{"formula": "As substituting for Si at the metastable form of the coincidence interface of C54 TiSi2(001) with N-terminated wurtzite AlN(000-1)", "case": "one solute atom per 0.79 nm², matched at 4:9 surface cells, rotated by 0.1°, AlN strained by 2.5% and 1.9%, with a the shortest axis and c the longest", "xc": "RPBE", "remark": "not checked against measurements; an idealized interface, with no sites tried inside the AlN; the clean interface may be only metastable", "energy of the solute at its most stable segregation site minus that on a substitutional site in bulk TiSi₂ [eV]": -0.16}
{"formula": "Mn substituting for Si at the (131) twin boundary in C54 TiSi2", "case": "substituting for Si 0.5 Å from the boundary plane, one solute atom per 0.73 nm², with a the shortest axis and c the longest", "xc": "r2SCAN", "remark": "not checked against measurements", "solute binding energy relative to a substitutional site in bulk TiSi₂, negative if bound [eV]": -0.79}